Computed values

compound & theory & remark & thermochemical threshold Eth(0 K) [eV] \\
\hline
RuF(CO)⁺ + F + 2e⁻ channel in electron ionization of gaseous RuF₂(CO) & PBE0-D3(BJ)//ωB97X-D3(BJ) & not checked against measurements; a ground state's spin is unsure & 12.95 \\
F⁻ production by DEA to gas-phase Si(CF₃)F₂ with Si(CF₃)F as the neutral fragment & CCSD(T)//ωB97X-D3(BJ) & not checked against measurements & 1.64 \\
Ag–Br bond cleavage on electron attachment to gas-phase AgBr giving Br⁻ and neutral Ag & CCSD(T)//ωB97X-D3(BJ) & not checked against measurements & -0.51 \\
gas-phase dissociative electron attachment e⁻ + Hf(NH2)3(NMe2) → Hf(NH2)3⁻ + NMe2 & PBE0-D3(BJ)//ωB97X-D3(BJ) & not checked against measurements & 3.72 \\